- LaBiAl2O6 in I-42m, biaxially strained by -0.75% in the (001) plane: CHGNet 0.3.0 (machine-learned potential) volume 11.0 Å³ per atom
- TaSSe in P3m1: PBE+D3(BJ) volume 19.8 Å³ per atom
- GaInN2 in P4/mmm: PBE volume 11.6 Å³ per atom
- TiTaAlC in P-3m1, P-3m1 configuration, 0% heteroatomic pairs: r2SCAN volume 14.1 Å³ per atom